DFT results

DFT-HSE06 run on substitutional N at the O site in low-density amorphous InGaZnO4 (ρ = 5.53 g/cm³), fourfold O site in the pristine host, with Ga at 1.88 Å and Zn at 1.96, 2.03 and 2.12 Å (remark: a learned potential made the glass; not checked against measurements, and a related check on crystals missed; a single hole may be bound too weakly; one site in one model; includes a lasting rearrangement of the glass) finished: E_CBM - E(+/0) = 0.31 eV, E_CBM - E(0/-) = 1.14 eV, E(+/0) - E_VBM = 2.06 eV, E(0/-) - E_VBM = 1.23 eV
DFT-HSE06 run on an O vacancy in amorphous Ga2O3, 180-atom sample no. 5 (remark: a learned potential made the glass; not checked against measurements; the RPA puts such levels lower in energy; corrected for the glass's own relaxation) finished: trap depth below E_C of the (+2/0) level, with the energetically preferred site taken for each charge = 0.21 eV
DD-PBE0 run on H interstitial in amorphous In-Ga-Zn-O (In:Ga:Zn = 5:1:6), 162-atom supercell, sample 2 (remark: a learned potential made the glass; not checked against measurements) finished: (+1/-1) CTL below the CBM (minimum-energy site for each charge, hydridic H only at -1) = -0.58 eV, trap depth below E_C of the (+1/-1) level, with the energetically preferred site taken for each charge = -0.24 eV